Compound  Symmetry  Functional  Result
GaIr5Y2B2  P4/mbm  r²SCAN  Im ε_inter at ħω = 0.5 eV 41; Im ε_inter at ħω = 0.75 eV 22; Im ε_inter at ħω = 1 eV 21; Im ε_inter at ħω = 1.25 eV 22; Im ε_inter at ħω = 1.5 eV 21; Im ε_inter at ħω = 2 eV 22
GaPdRhTi  I-4m2  r²SCAN  Im ε_inter at ħω = 3 eV 24; Im ε_inter at ħω = 5 eV 8.8